DFT results

Q: What does r²SCAN give for Co₅Ni intermetallic (P6̄2m)?
A: The magnetization M is 1.58 μB per atom.

Q: What does r²SCAN give for plutonium(IV) selenite (P2₁/c)?
A: The magnetization M is 0.44 μB per atom.